Ge2 Ni3 [No. 166] was studied in r2SCAN+DMFT at 600 K with a fixed double counting, paramagnetic, where its charge gap of the paramagnetic DMFT solution equals 0.0 eV, its ratio of the DMFT effective mass to the band mass equals 1.29, its coefficient of the T-linear electronic heat capacity per formula unit in DMFT equals 8.9 mJ/(mol K²), its maximum DMFT instantaneous local moment √⟨m_z²⟩ equals 0.99 μ_B and its largest long-lived local moment of the paramagnet along a single axis from dynamical mean-field theory equals 0.06 μ_B.

Al4 Ge1 O8 [No. 115] was studied in HSE06 hybrid DFT, where its formation energy equals -2.80 eV per atom.